Co4BC in I422, spins ferromagnetic / PBEsol / near-Fermi-level density of states (DOS, window half-width ≈ 0.2 eV) 1.066 states/eV per atom / spin polarization around the Fermi energy -52.28 % / largest local magnetic moment (spin contribution) 0.968 μB
rhombohedral Ga2PBi in R3m, no. 160, uniaxial strain ∥ [0001]: -3% / PBE+D3 / near-Fermi-level density of states (DOS, window half-width ≈ 0.2 eV) 0.135 states/eV per atom